DFT results

compound & space group & system & theory & remark & result & observed \\
\hline
TaVN$_2$ & No. 187 & at 6 GPa & AM05 & - & mean density of states in a window of roughly ±0.2 eV centred on E$_F$ 0.092 states/eV per atom & - \\
Fe$_3$GaBi & No. 166 & - & GGA-PBE & - & mean density of states in a window of roughly ±0.2 eV centred on E$_F$ 0.589 states/eV per atom; spin polarisation near the Fermi level 2.36 %; largest single-site spin moment (m$_{max}$) 2.207 μB & - \\
Sr$_2$PdWO$_6$ & No. 225 & on the lattice of Sr2NiWO6 & GGA-PBEsol & - & mean density of states in a window of roughly ±0.2 eV centred on E$_F$ 0.271 states/eV per atom & - \\
MnFe$_2$Pd$_3$ & No. 10 & - & DFT-LDA & - & mean density of states in a window of roughly ±0.2 eV centred on E$_F$ 0.699 states/eV per atom; spin polarisation near the Fermi level -54.86 %; largest single-site spin moment (m$_{max}$) 3.567 μB & - \\
NbNF & Cmmm & - & DFT-LDA & - & mean density of states in a window of roughly ±0.2 eV centred on E$_F$ 0.527 states/eV per atom & - \\
Ag$_2$Cu$_3$AuSn$_2$ & No. 6 & - & PW91+SOC & - & mean density of states in a window of roughly ±0.2 eV centred on E$_F$ 0.267 states/eV per atom & - \\
ordered TiSe$_{0.5}$S$_{0.5}$ & No. 187 & - & GGA-PBEsol & - & mean density of states in a window of roughly ±0.2 eV centred on E$_F$ 0.535 states/eV per atom; Fermi velocity averaged over the Fermi surface 2.527 10⁵ m/s & - \\
MoSi2-type AlAu2 & I4/mmm & on the lattice of MnAu2 & GGA-PBE & - & mean density of states in a window of roughly ±0.2 eV centred on E$_F$ 0.250 states/eV per atom; Fermi velocity averaged over the Fermi surface 11.42 10⁵ m/s & - \\
CuZnCl$_4$ & No. 115 & -2.25% biaxial strain in the (001) plane & PBE+D3(BJ) & - & mean density of states in a window of roughly ±0.2 eV centred on E$_F$ 0.602 states/eV per atom; spin polarisation near the Fermi level -39.01 %; largest single-site spin moment (m$_{max}$) 0.417 μB; strain energy E$_s$ 2.663 meV atom⁻¹; avg. in-plane stress (+ = tension) -0.760 GPa & - \\
TiTaNb$_2$Co$_4$ & No. 38 & on the lattice of TiTaNb2Ru4 & r²SCAN & - & mean density of states in a window of roughly ±0.2 eV centred on E$_F$ 0.668 states/eV per atom; spin polarisation near the Fermi level 7.40 %; largest single-site spin moment (m$_{max}$) 1.562 μB & - \\
YReRu$_2$Si$_2$ & No. 65 & - & GGA-PBE & - & mean density of states in a window of roughly ±0.2 eV centred on E$_F$ 0.827 states/eV per atom & - \\
NiRuAl$_2$ & No. 123 & - & PW91 & - & mean density of states in a window of roughly ±0.2 eV centred on E$_F$ 0.357 states/eV per atom; Fermi velocity averaged over the Fermi surface 5.237 10⁵ m/s & - \\
H-phase Ti$_2$AlN & - & +1% biaxial strain in the (10-10) plane & GGA-PBE & - & mean density of states in a window of roughly ±0.2 eV centred on E$_F$ 0.476 states/eV per atom & - \\
ZrPbPBr & - & two-dimensional (2D) nanosheet, +2.4% biaxial strain in its plane & GGA-PBEsol & - & mean density of states in a window of roughly ±0.2 eV centred on E$_F$ 0.446 states/eV per atom; strain energy E$_s$ 7.757 meV atom⁻¹; average in-plane stress (tensile positive) 1.976 N/m & - \\
MoNbS$_4$ & No. 65 & - & r²SCAN & - & mean density of states in a window of roughly ±0.2 eV centred on E$_F$ 0.653 states/eV per atom & - \\
Ti$_2$V$_2$Si$_3$Sn & No. 6 & on the lattice of Ti2V2Si3Ge & r²SCAN & - & mean density of states in a window of roughly ±0.2 eV centred on E$_F$ 0.616 states/eV per atom & - \\
AsSb$_3$ & No. 8 & +0.5% biaxial strain in the (100) plane & rVV10 & doubtful & mean density of states in a window of roughly ±0.2 eV centred on E$_F$ 0.075 states/eV per atom & - \\
Fe5Pd4Pt & P4/mmm & - & DFT-LDA & - & mean density of states in a window of roughly ±0.2 eV centred on E$_F$ 0.678 states/eV per atom; spin polarisation near the Fermi level -49.62 %; largest single-site spin moment (m$_{max}$) 2.805 μB & - \\
Ta2MoC3 & I4/mmm & -1% uniaxial strain along [100] & GGA-PBE & - & mean density of states in a window of roughly ±0.2 eV centred on E$_F$ 0.377 states/eV per atom; strain energy E$_s$ 1.615 meV atom⁻¹; tension-positive uniaxial stress -4.799 GPa & - \\
RuNiSnSi & No. 31 & +0.8% biaxial strain in the (100) plane & DFT-LDA & - & mean density of states in a window of roughly ±0.2 eV centred on E$_F$ 0.454 states/eV per atom & - \\
manganese sulfide & No. 194 & at 15 GPa & GGA-PBEsol & - & mean density of states in a window of roughly ±0.2 eV centred on E$_F$ 0.445 states/eV per atom; Fermi velocity averaged over the Fermi surface 2.717 10⁵ m/s; largest single-site spin moment (m$_{max}$) 2.256 μB & MnS (α, Fm-3m) at ambient pressure: ordered moment = 5 μB (for Mn, low temperature, neutron diffraction) \\
MoVS$_4$ & No. 187 & at 1.5 GPa & rev-vdW-DF2 & - & mean density of states in a window of roughly ±0.2 eV centred on E$_F$ 0.371 states/eV per atom; spin polarisation near the Fermi level -33.01 %; largest single-site spin moment (m$_{max}$) 0.608 μB & - \\
Sr$_2$AgAuSb$_2$ & No. 187 & on the lattice of Sr2AgAuBi2 & GGA-PBE & - & mean density of states in a window of roughly ±0.2 eV centred on E$_F$ 0.039 states/eV per atom & - \\
bismuth monotelluride & No. 166 & +2.25% biaxial strain in the (0001) plane & GGA-PBE & - & mean density of states in a window of roughly ±0.2 eV centred on E$_F$ 0.606 states/eV per atom & - \\